Calculated properties

Within HSE06, CdRb2SiTe4 (#121) is found to have a computed band-gap energy of 2.06 eV.